Computed values

| Compound | Symmetry | Functional | Remark | Result |
|---|---|---|---|---|
| MnLi2O2 | P-3m1 | PW91 | - | highest spin moment of any atom 4.518 μ_B |
| CaMgGe2Si2 | R3m | DFT (PBE) | doubtful: it includes the strain energy of another functional's geometry | E_form -0.18 eV atom⁻¹ |